1. Mo1 O6 Ti1 Zn1 [No. 8]: DFT (PBEsol) calculated band gap 2.03 eV
2. Ru2 Ta1 Ti1 [No. 225]: r2SCAN meta-GGA cell volume per atom 15.1 Å3/atom
3. Al1 N4 Sc2 Y1 [No. 119], under uniaxial strain of +1.5% in the [100] direction, other dimensions fixed: DFT (PBE) energy relative to the unstrained structure 2.459 meV atom⁻¹, uniaxial normal stress (compression negative) 4.539 GPa
4. S1 Sb1 Sc1 Se1 Te1, ultrathin sheet: DFT (PBE) (remark: doubtful) CBM effective mass 0.38 m0
5. B2 TiZn [Pm-3m], -1.6% biaxial strain in the (001) plane: DFT (PBEsol) D<sub>calc</sub> 6.370 g/cc, mean nearest-neighbour distance 2.677 angstrom, shortest bond length from Zn to its first coordination sphere 2.677 angstrom, distance from Zn to its farthest first-shell neighbor 2.677 angstrom
6. Al5 In1 P6 [No. 25]: DFT (PBEsol) lowest ω<sub>opt</sub>(Γ) (< 0 if imaginary) 66.06 cm⁻¹
7. Mo1 Nb1 Se2 Te2, ultrathin sheet, -3% in-plane biaxial strain: DFT (PBE) (remark: doubtful) work function 4.96 eV
8. B1 Co1 Fe1 [No. 46], (001) in-plane biaxial strain of +0.8%: DFT (PBEsol) unit-cell parameter a 4.180 angstrom, unit cell dimension b 5.016 angstrom, c-axis length 4.936 angstrom, D<sub>calc</sub> 8.061 g/cc, mean nearest-neighbour distance 2.109 angstrom, shortest bond length from B to its first coordination sphere 2.090 angstrom
9. CdZnTe2 [P3m1]: GW (G0W0@PBEsol) calculated band gap 1.28 eV
10. Co1 Ni3 Si8 [No. 12]: GFN1-xTB (tight binding) cell volume per atom 14.5 Å3/atom
11. Mo2 Nb1 W2 [No. 69], +2% equibiaxial strain in (100), other strain components zero: DFT (PBEsol) mean nearest-neighbour distance 2.746 angstrom, shortest bond length from Nb to its first coordination sphere 2.776 angstrom, distance from Nb to its farthest first-shell neighbor 3.287 angstrom
12. Ag1 Ca2 I1 O6 [No. 225]: r2SCAN meta-GGA calculated band gap 0.00 eV
13. Ga2AlP3 [I-4m2], -0.8% biaxial strain in the (001) plane: PET-MAD-S 1.6 (machine-learned potential) lowest ω<sub>opt</sub>(Γ) (< 0 if imaginary) 98.83 cm⁻¹
14. Fe2PtPd [Pmm2], spins ferromagnetic: DFT (PBEsol) magnetization M 1.59 μB per atom
15. O4 Ta1 Y1 [No. 115]: MS2 calculated band gap 2.62 eV; vs measured: O4 Ta1 Y1 (phase not stated): optical gap 5.1 eV (absorbance spectrum)
16. PtMoTe4, sheet: DFT (PBE) (remark: doubtful) work function 4.34 eV